First-principles data

intermetallic La$_2$Ni$_2$Au (Cmmm), Ba-for-La substitution, 25% Ba
functional: DFT (r2SCAN)
electronic DOS in a window of about ±0.4 eV centered on the Fermi energy: 0.741 states/eV per atom

Ta$_2$Ir$_6$B (tantalum iridium boride) (Fm-3m), Hf-for-Ta substitution, 1 in 8
functional: DFT (r2SCAN)
electronic DOS in a window of about ±0.4 eV centered on the Fermi energy: 0.448 states/eV per atom

intermetallic Y$_6$AuAg$_5$ (P2/m)
functional: DFT (r2SCAN)
electronic DOS in a window of about ±0.4 eV centered on the Fermi energy: 0.657 states/eV per atom

Sr5Ag2In (Fmmm)
functional: MS-PBEl
electronic DOS in a window of about ±0.4 eV centered on the Fermi energy: 0.765 states/eV per atom

Nb$_3$Ru$_5$B$_2$ (niobium ruthenium boride) (P4/mbm)
functional: DFT (r2SCAN)
electronic DOS in a window of about ±0.4 eV centered on the Fermi energy: 0.257 states/eV per atom

Zr$_2$Fe$_3$Ge (zirconium iron germanide) (P6$_3$/mmc)
functional: DFT (r2SCAN)
electronic DOS in a window of about ±0.4 eV centered on the Fermi energy: 0.503 states/eV per atom
spin polarization near the Fermi level: -5.08 %
maximum local spin moment: 2.361 Bohr magnetons

PtPd$_4$Se$_8$ (platinum palladium selenide) (R-3m)
functional: DFT (r2SCAN)
electronic DOS in a window of about ±0.4 eV centered on the Fermi energy: 0.367 states/eV per atom

PtPdNi2Si2 (P4mm), neutral Pd-on-Si antisite (next to 4 Ni, 4 Pd and 1 Pt), 24-atom cell
functional: DFT-PBEsol
electronic DOS in a window of about ±0.4 eV centered on the Fermi energy: 0.496 states/eV per atom

Ca5Ag3 (Fmmm), neutral Ag interstitial, 32-atom cell
functional: r2SCAN+D3(BJ)
electronic DOS in a window of about ±0.4 eV centered on the Fermi energy: 0.628 states/eV per atom

CoCu2Al4 (R-3m), neutral Al-on-Cu antisite, 28-atom cell
functional: DFT-PBEsol
electronic DOS in a window of about ±0.4 eV centered on the Fermi energy: 0.478 states/eV per atom
spin polarization near the Fermi level: -13.77 %
total spin moment per cell: 2.272 Bohr magnetons
maximum local spin moment: 0.593 Bohr magnetons

Y4PdGa12 (Im-3m), Sc substituting for Y, 25% Sc
functional: DFT-PBEsol
electronic DOS in a window of about ±0.4 eV centered on the Fermi energy: 0.269 states/eV per atom

Y2Cu8AlGa3 (P-4m2)
functional: DFT-PBEsol
electronic DOS in a window of about ±0.4 eV centered on the Fermi energy: 0.335 states/eV per atom
ΔE$_{mix}$ vs. I4/mmm YCu$_4$Al$_2$ and I4/mmm YCu$_4$Ga$_2$: -4.328 meV per atom

Fe$_8$S$_4$TeSe$_3$ (I4mm)
functional: r2SCAN-L
electronic DOS in a window of about ±0.4 eV centered on the Fermi energy: 0.709 states/eV per atom

Cu4TiSiSe2Te4 (Cm)
functional: DFT (LDA)
electronic DOS in a window of about ±0.4 eV centered on the Fermi energy: 0.487 states/eV per atom

intermetallic TiMo$_5$Pt$_2$ (P-4m2)
functional: OFR2
electronic DOS in a window of about ±0.4 eV centered on the Fermi energy: 1.020 states/eV per atom

intermetallic Ba$_2$In$_7$Al (P-4m2), neutral In on the Al site, 40-atom cell
functional: DFT (r2SCAN)
electronic DOS in a window of about ±0.4 eV centered on the Fermi energy: 0.266 states/eV per atom

PdP$_3$ (palladium phosphide) (Im-3), As-for-P substitution, 1 in 24
functional: DFT-PBEsol
electronic DOS in a window of about ±0.4 eV centered on the Fermi energy: 0.383 states/eV per atom

La$_2$HfRh$_4$Ge$_3$ (lanthanum hafnium rhodium germanide) (P-4m2)
functional: HSEsol
electronic DOS in a window of about ±0.4 eV centered on the Fermi energy: 0.406 states/eV per atom

HfTi$_3$Mo$_4$C$_8$ (hafnium titanium molybdenum carbide) (P-1)
functional: r2SCAN+SOC
electronic DOS in a window of about ±0.4 eV centered on the Fermi energy: 0.312 states/eV per atom

Y6BiSe5 (C2/m), neutral B interstitial, 36-atom cell
functional: HSE03
electronic DOS in a window of about ±0.4 eV centered on the Fermi energy: 0.377 states/eV per atom

Al4Zr2C5 (R-3m)
functional: MS2
electronic DOS in a window of about ±0.4 eV centered on the Fermi energy: 0.157 states/eV per atom

A15 RhCr$_3$, Fe-for-Rh substitution, 1 in 8
functional: GAM
electronic DOS in a window of about ±0.4 eV centered on the Fermi energy: 1.468 states/eV per atom
spin polarization near the Fermi level: 10.88 %
total spin moment per cell: 16.41 Bohr magnetons
maximum local spin moment: 3.059 Bohr magnetons

Nb$_2$ZrCN$_2$ (P-3m1), Pb-for-Zr substitution, 1 in 4
functional: r2SCAN+rVV10
electronic DOS in a window of about ±0.4 eV centered on the Fermi energy: 0.334 states/eV per atom

Pt3Ag (I4/mmm), Cd substituting for Ag, 1 in 8
functional: optB88-vdW
electronic DOS in a window of about ±0.4 eV centered on the Fermi energy: 1.075 states/eV per atom

intermetallic BaCa$_3$Pd (Pm-3m)
functional: r2SCAN-L
electronic DOS in a window of about ±0.4 eV centered on the Fermi energy: 0.888 states/eV per atom

Ga$_3$Mn$_3$PtPd$_2$Ba$_3$ (Cm)
functional: DFT-PBEsol
electronic DOS in a window of about ±0.4 eV centered on the Fermi energy: 0.685 states/eV per atom
spin polarization near the Fermi level: -27.93 %
maximum local spin moment: 3.386 Bohr magnetons
ΔE$_{mix}$ vs. R3m BaPdMnGa and R3m BaPtMnGa: -0.595 meV per atom

HfNi$_2$Si$_2$ (hafnium nickel silicide) (I4/mmm), Cu-for-Si substitution, 1 in 10
functional: hybrid DFT (HSE06)
electronic DOS in a window of about ±0.4 eV centered on the Fermi energy: 0.404 states/eV per atom

intermetallic Au$_4$Cu (I4/mmm)
functional: vdW-DF3-opt1
remark: doubtful: the k-mesh, or the interpolation on it, may be too coarse
electronic DOS in a window of about ±0.4 eV centered on the Fermi energy: 0.264 states/eV per atom

LaIrO4 (P21/c), Ru substituting for Ir, 1 in 4
functional: DFT-PBEsol
electronic DOS in a window of about ±0.4 eV centered on the Fermi energy: 0.596 states/eV per atom
spin polarization near the Fermi level: -5.30 %
total spin moment per cell: 0.762 Bohr magnetons
maximum local spin moment: 0.687 Bohr magnetons

intermetallic Ba$_3$LaAu$_4$ (P4/mmm), Ag-for-Au substitution (8-fold site), 1 in 16
functional: DFT (r2SCAN)
electronic DOS in a window of about ±0.4 eV centered on the Fermi energy: 0.736 states/eV per atom

Zr$_3$AlO (zirconium aluminum oxide) (Cmcm), neutral Zr-site vacancy (15-fold site), 30-atom cell
functional: HSE12s
electronic DOS in a window of about ±0.4 eV centered on the Fermi energy: 0.511 states/eV per atom

intermetallic Ti$_2$Cu$_3$Al (P6$_3$/mmc)
functional: DFT (r2SCAN)
electronic DOS in a window of about ±0.4 eV centered on the Fermi energy: 0.638 states/eV per atom
spin polarization near the Fermi level: 13.87 %
maximum local spin moment: 1.190 Bohr magnetons